Calculated properties

crystal & space group & theory & result \\
\hline
monoclinic WTaB2 & P21/m & r2SCAN & density ρ 14.91 g/cc; signed distance to the hull of all other phases (positive above) -3 meV per atom; E_coh per atom 7.72 eV/atom; DOS at EF 0.32 per eV per atom \\
orthorhombic W9Ta2Cs2S22 & Amm2 & optB88-vdW & density ρ 5.61 g/cc; signed distance to the hull of all other phases (positive above) -7 meV per atom \\
Nd7Ni6In2Sn & Amm2 & r2SCAN & density ρ 7.75 g/cc; signed distance to the hull of all other phases (positive above) 35 meV per atom; DOS at EF 0.61 per eV per atom \\
rhombohedral Os2Ru6YLa3 & R-3m & r2SCAN & density ρ 11.03 g/cc; signed distance to the hull of all other phases (positive above) 55 meV per atom; E_coh per atom 5.98 eV/atom; DOS at EF 0.96 per eV per atom \\
Heusler GaTaRu2 & Fm-3m & r2SCAN & density ρ 12.93 g/cc; E_coh per atom 6.50 eV/atom; DOS at EF 0.016 per eV per atom \\
tetragonal AlCo4Mn3 & I4/mmm & r2SCAN & density ρ 7.79 g/cc; signed distance to the hull of all other phases (positive above) 45 meV per atom; E_coh per atom 4.25 eV/atom; DOS at EF 0.52 per eV per atom \\
monoclinic Mo7K16O29 & Pm & r2SCAN & density ρ 2.89 g/cc; signed distance to the hull of all other phases (positive above) 41 meV per atom; E_coh per atom 4.80 eV/atom \\
rhombohedral V8Sc12C19 & R3m & r2SCAN & density ρ 4.40 g/cc; signed distance to the hull of all other phases (positive above) 31 meV per atom; E_coh per atom 6.52 eV/atom; DOS at EF 0.32 per eV per atom \\
trigonal MoBi15As8S12 & P3m1 & r²SCAN+rVV10 & density ρ 7.47 g/cc; signed distance to the hull of all other phases (positive above) 112 meV per atom; E_coh per atom 3.13 eV/atom \\
PtCuAl4 & P4/mmm & r2SCAN & density ρ 6.15 g/cc; signed distance to the hull of all other phases (positive above) 4 meV per atom; E_coh per atom 4.58 eV/atom; DOS at EF 0.35 per eV per atom \\
Na2Pt3P & P4332 & r2SCAN & density ρ 11.34 g/cc; signed distance to the hull of all other phases (positive above) -35 meV per atom; E_coh per atom 4.39 eV/atom; DOS at EF 0.23 per eV per atom \\
HfZrI8 & C2 & r2SCAN & density ρ 4.86 g/cc; signed distance to the hull of all other phases (positive above) 1 meV per atom; E_coh per atom 3.28 eV/atom \\
MnPd15PS15 & P1 & r2SCAN & density ρ 6.44 g/cc; signed distance to the hull of all other phases (positive above) 35 meV per atom; E_coh per atom 3.99 eV/atom \\
MgCo3 & Cmcm & r2SCAN & density ρ 6.42 g/cc; signed distance to the hull of all other phases (positive above) 227 meV per atom; E_coh per atom 3.75 eV/atom; DOS at EF 0.65 per eV per atom \\
rhombohedral MgPoF6 & R-3 & r2SCAN & density ρ 4.86 g/cc; E_coh per atom 4.00 eV/atom \\
rhombohedral Ti30TmC31 & R-3 & r2SCAN & density ρ 5.15 g/cc; signed distance to the hull of all other phases (positive above) 26 meV per atom; DOS at EF 0.13 per eV per atom \\